DFT results

1. Cmc21 MoP2(010) on P2/c ScTaO4(010), fit 2: r2SCAN+rVV10 minimum atom–atom distance between film and substrate 2.71 Å, interface dipole -0.388 eV